DFT results

Crystal, Space group, System, Theory, Remark, Result
tetragonal Ga2SbSe4, "I4/m, no. 87", -, DFT (PBEsol), -, density of states within about 0.2 eV of the Fermi level 0.570 states/eV per atom; shear modulus (Hill average) 14.59 GPa; Young's modulus (Hill average) 36.40 GPa; elastic constant C11 49.75 GPa; elastic constant C12 5.08 GPa; elastic constant C13 7.85 GPa
CuO, F-43m, "+2.4% uniaxial strain along [110], other dimensions held", MS2, -, density of states within about 0.2 eV of the Fermi level 1.175 states/eV per atom; mean Fermi velocity 2.798 10⁵ m/s
tetragonal AgCu2I4, "P-42m, no. 111", -, HSE06 hybrid DFT, "doubtful: the k-mesh, or the interpolation on it, may be too coarse", density of states within about 0.2 eV of the Fermi level 0.746 states/eV per atom
Ti2CN, Cmc21, -, HSE06 hybrid DFT, "doubtful: the average over energy may be far from the value at the Fermi level itself, and can even change the other way", density of states within about 0.2 eV of the Fermi level 0.368 states/eV per atom
cubic Mg2Ag6B, "Fm-3m, no. 225", -, HSE06 hybrid DFT, -, density of states within about 0.2 eV of the Fermi level 0.220 states/eV per atom
AgAu5Sn2, I4/mmm, -, HSE06 hybrid DFT, -, density of states within about 0.2 eV of the Fermi level 0.319 states/eV per atom
Pt3P2, P-4m2, -, HSE06 hybrid DFT, -, density of states within about 0.2 eV of the Fermi level 0.448 states/eV per atom
V4Au, I4/m, on the lattice of Ta4Au, SOGGA11, -, density of states within about 0.2 eV of the Fermi level 1.484 states/eV per atom
hexagonal MoPt5, "P-62m, no. 189", -, DFT (PBEsol), -, density of states within about 0.2 eV of the Fermi level 1.184 states/eV per atom; shear modulus (Hill average) 76.82 GPa; Young's modulus (Hill average) 212.2 GPa; elastic constant C11 445.6 GPa; elastic constant C12 219.4 GPa; elastic constant C13 222.7 GPa
cubic PdGaAl, "F-43m, no. 216", -, HSE06 hybrid DFT, -, density of states within about 0.2 eV of the Fermi level 0.315 states/eV per atom; mean Fermi velocity 13.11 10⁵ m/s; shear modulus (Hill average) 26.85 GPa; Young's modulus (Hill average) 74.73 GPa; elastic constant C11 142.7 GPa; elastic constant C12 101.3 GPa
tetragonal Ta5Cr, "P4/mmm, no. 123", -, MS-PBEl, -, density of states within about 0.2 eV of the Fermi level 1.196 states/eV per atom
MgCaPt2Al2, P-3m1, -, DFT-LDA, -, density of states within about 0.2 eV of the Fermi level 0.397 states/eV per atom
orthorhombic AgZrZn2, "Amm2, no. 38", constrained to the MgZrZn2 lattice, r2SCAN meta-GGA, -, "density of states within about 0.2 eV of the Fermi level 0.635 states/eV per atom; mean Fermi velocity 3.599 10⁵ m/s; Drude plasma energy (mean over directions) 3.726 eV; resistivity times mean free path, ρλ (mean over directions) 15.54 10⁻¹⁶ Ω m²"
tetragonal Ba2MoZnN, "P4/mmm, no. 123", -, HSE06 hybrid DFT, -, density of states within about 0.2 eV of the Fermi level 0.381 states/eV per atom; spin polarisation near the Fermi level -0.32 %; largest spin moment on one atom 2.121 μB
Sc2ZrNbGe2, P-4m2, -, HSE06 hybrid DFT, -, density of states within about 0.2 eV of the Fermi level 0.524 states/eV per atom; shear modulus (Hill average) 57.70 GPa; Young's modulus (Hill average) 147.3 GPa; elastic constant C11 148.5 GPa; elastic constant C12 105.5 GPa; elastic constant C13 63.20 GPa
yttrium hypocarbide electride, "R-3m, no. 166", applied [11-20]–[1-100] shear of +3%, HISS, -, density of states within about 0.2 eV of the Fermi level 0.378 states/eV per atom; mean Fermi velocity 2.018 10⁵ m/s; energy relative to the unstrained cell 4.392 meV/atom; shear stress 2.022 GPa
orthorhombic MgPt5, "Cmmm, no. 65", "+1.5% [100] uniaxial strain, lateral dimensions fixed", HISS, -, density of states within about 0.2 eV of the Fermi level 0.467 states/eV per atom
tetragonal ZrPd2Au, "I4/mmm, no. 139", at p = 20 GPa, r2SCAN meta-GGA, -, density of states within about 0.2 eV of the Fermi level 0.292 states/eV per atom; mean Fermi velocity 6.446 10⁵ m/s
orthorhombic TaNbRuN3, "Amm2, no. 38", -, HSEsol, -, density of states within about 0.2 eV of the Fermi level 0.267 states/eV per atom
monoclinic Ca2AuGa3, "Cm, no. 8", -, DFT (PBEsol), -, "density of states within about 0.2 eV of the Fermi level 0.423 states/eV per atom; shear modulus (Hill average) 36.95 GPa; Young's modulus (Hill average) 92.89 GPa; Drude plasma energy (mean over directions) 3.926 eV; resistivity times mean free path, ρλ (mean over directions) 19.11 10⁻¹⁶ Ω m²; Poisson's ratio (Hill average) 0.257"
Ta2WB6, R-3m, -, DFT (PBEsol), -, density of states within about 0.2 eV of the Fermi level 0.395 states/eV per atom; shear modulus (Hill average) 185.0 GPa; Young's modulus (Hill average) 465.4 GPa; elastic constant C11 610.4 GPa; elastic constant C12 164.0 GPa; elastic constant C13 234.9 GPa
D022 NbPd3, I4/mmm, +3.6% shear strain between [110] and [001], HSE06 hybrid DFT, -, density of states within about 0.2 eV of the Fermi level 0.336 states/eV per atom; mean Fermi velocity 5.922 10⁵ m/s; energy relative to the unstrained cell 7.096 meV/atom; shear stress 4.182 GPa
rhombohedral Hg2SeTe, "R3m, no. 160", -, rVV10, -, density of states within about 0.2 eV of the Fermi level 0.537 states/eV per atom; mean Fermi velocity 4.429 10⁵ m/s
tetragonal SrGa6, "P4/mmm, no. 123", -, HSE06 hybrid DFT, -, density of states within about 0.2 eV of the Fermi level 0.285 states/eV per atom